DFT results

PET-MAD-S 1.6 (machine-learned potential) predicts that SrCaCu₂Sb₂(112̄0) surface (space group No. 164) (4.5 Å film) has a surface energy σ of 0.87 J/m2.